DFT results

compound  symmetry  method  result
cubic ZnInF3  Pm-3m, cubic  DFT (r2SCAN)  main component V_zz of the EFG tensor at Zn 0.00 ×10²¹ V/m²; main component V_zz of the EFG tensor at In 0.00 ×10²¹ V/m²; main component V_zz of the EFG tensor at F 9.15 ×10²¹ V/m²; η of the EFG at F 0.00
tetragonal SrCaPd2  P4/mmm, tetragonal  DFT (r2SCAN)  main component V_zz of the EFG tensor at Sr 2.13 ×10²¹ V/m²; η of the EFG at Sr 0.00; unsigned quadrupole coupling constant (QCC) of Sr 15.7 MHz; position of the highest-frequency peak in the strontium NQR spectrum 2.61 MHz; main component V_zz of the EFG tensor at Ca -0.62 ×10²¹ V/m²; η of the EFG at Ca 0.00
triclinic C8H8O4F2  P-1, triclinic  r²SCAN+rVV10  main component V_zz of the EFG tensor at F 27.2 ×10²¹ V/m²; η of the EFG at F 0.22
tetragonal Ca2Pt4Si3As  P-4m2, tetragonal  DFT (r2SCAN)  main component V_zz of the EFG tensor at Ca 1.03 ×10²¹ V/m²; η of the EFG at Ca 0.80; unsigned quadrupole coupling constant (QCC) of Ca 1.01 MHz; position of the highest-frequency peak in the calcium NQR spectrum 0.202 MHz; main component V_zz of the EFG tensor at As -9.54 ×10²¹ V/m²; η of the EFG at As 0.00
triclinic AgGaI3Br  P1, triclinic  r²SCAN+rVV10  main component V_zz of the EFG tensor at Ag 1.80 ×10²¹ V/m²; η of the EFG at Ag 0.94; main component V_zz of the EFG tensor at Ga 0.69 ×10²¹ V/m²; η of the EFG at Ga 0.08; unsigned quadrupole coupling constant (QCC) of Ga 2.87 MHz; position of the highest-frequency peak in the gallium NQR spectrum 1.44 MHz
cubic Ba2InHfO6  Fm-3m, cubic  DFT (r2SCAN)  main component V_zz of the EFG tensor at Ba 0.00 ×10²¹ V/m²; main component V_zz of the EFG tensor at In 0.00 ×10²¹ V/m²; main component V_zz of the EFG tensor at Hf 0.00 ×10²¹ V/m²; main component V_zz of the EFG tensor at O 2.75 ×10²¹ V/m²; η of the EFG at O 0.00; unsigned quadrupole coupling constant (QCC) of O 1.70 MHz
rhombohedral KPrO2  R-3m, rhombohedral  DFT (r2SCAN)  main component V_zz of the EFG tensor at K -2.35 ×10²¹ V/m²; η of the EFG at K 0.00; unsigned quadrupole coupling constant (QCC) of K 3.43 MHz; position of the highest-frequency peak in the potassium NQR spectrum 1.72 MHz; main component V_zz of the EFG tensor at O 0.67 ×10²¹ V/m²; η of the EFG at O 0.00
orthorhombic Ba4InTaO8  Cmmm, orthorhombic  DFT (r2SCAN)  main component V_zz of the EFG tensor at In -10.8 ×10²¹ V/m²; η of the EFG at In 0.05; unsigned quadrupole coupling constant (QCC) of In 201 MHz; position of the highest-frequency peak in the indium NQR spectrum 33.5 MHz; main component V_zz of the EFG tensor at Ta 3.48 ×10²¹ V/m²; η of the EFG at Ta 0.56
hexagonal CrIr5  P-62m, hexagonal  DFT (r2SCAN)  main component V_zz of the EFG tensor at Cr 0.54 ×10²¹ V/m²; η of the EFG at Cr 0.34; unsigned quadrupole coupling constant (QCC) of Cr 1.98 MHz; position of the highest-frequency peak in the chromium NQR spectrum 1.01 MHz
monoclinic AgCuScCl6  C2/c, monoclinic  r²SCAN+U  main component V_zz of the EFG tensor at Ag -6.93 ×10²¹ V/m²; η of the EFG at Ag 0.16; main component V_zz of the EFG tensor at Cu -15.9 ×10²¹ V/m²; η of the EFG at Cu 0.00; unsigned quadrupole coupling constant (QCC) of Cu 84.6 MHz; position of the highest-frequency peak in the copper NQR spectrum 42.3 MHz
orthorhombic Fe2CoB2  Immm, orthorhombic  DFT (r2SCAN)  main component V_zz of the EFG tensor at Fe -1.04 ×10²¹ V/m²; η of the EFG at Fe 0.57; main component V_zz of the EFG tensor at Co -2.44 ×10²¹ V/m²; η of the EFG at Co 0.13; unsigned quadrupole coupling constant (QCC) of Co 24.8 MHz; position of the highest-frequency peak in the cobalt NQR spectrum 5.30 MHz
Co3O4  Fd-3m  r²SCAN+U  main component V_zz of the EFG tensor at O -0.40 ×10²¹ V/m²; η of the EFG at O 0.17; unsigned quadrupole coupling constant (QCC) of O 0.250 MHz; position of the highest-frequency peak in the oxygen NQR spectrum 0.074 MHz
Ca5VO6  C2/m  r²SCAN+U  main component V_zz of the EFG tensor at V -0.21 ×10²¹ V/m²; η of the EFG at V 0.37; unsigned quadrupole coupling constant (QCC) of V 0.268 MHz; position of the highest-frequency peak in the vanadium NQR spectrum 0.057 MHz
orthorhombic BaB2O4  Pbcn, orthorhombic  DFT (r2SCAN)  main component V_zz of the EFG tensor at Ba 4.35 ×10²¹ V/m²; η of the EFG at Ba 0.48; unsigned quadrupole coupling constant (QCC) of Ba 24.8 MHz; position of the highest-frequency peak in the barium NQR spectrum 12.9 MHz; main component V_zz of the EFG tensor at B 2.51 ×10²¹ V/m²; η of the EFG at B 0.54
hexagonal Sr4OCl6  P63mc, hexagonal  r²SCAN+rVV10  main component V_zz of the EFG tensor at O 0.53 ×10²¹ V/m²; η of the EFG at O 0.00; unsigned quadrupole coupling constant (QCC) of O 0.330 MHz; position of the highest-frequency peak in the oxygen NQR spectrum 0.099 MHz
KAgMnI4  I-4  r²SCAN+U+rVV10  main component V_zz of the EFG tensor at Mn 8.15 ×10²¹ V/m²; η of the EFG at Mn 0.00; unsigned quadrupole coupling constant (QCC) of Mn 65.0 MHz; position of the highest-frequency peak in the manganese NQR spectrum 19.5 MHz; main component V_zz of the EFG tensor at I 18.0 ×10²¹ V/m²; η of the EFG at I 0.85